Computed values

| Crystal | Symmetry | Functional | Magnetic moment [μB/atom] |
|---|---|---|---|
| B1 Pt2 | P6₃/mmc | r2SCAN+D3 | 0.0 |